Simulation summary

Formula & System & Functional & Remark & Intensity-weighted average harmonic wavenumber [1/cm] & Harmonic frequency with H replaced by D [1/cm] \\
\hline
amorphous SiO₂ with 4.1 OH/nm² & band of the antisymmetric deformation of CH3 bonded to C (mixed with the scissor of CH2 bonded to C and N; 5 modes per cell) at the reacting site after the step O-H* + SiMe3(NEt2) → O-SiMe2(NEt2)* + CH4, 1.5 nm² per periodic cell & r2SCAN+rVV10 & such values missed their lab check in r2SCAN+rVV10; one small patch, and a learned potential made the glass; the product may have lower forms & 1488 & 1080 \\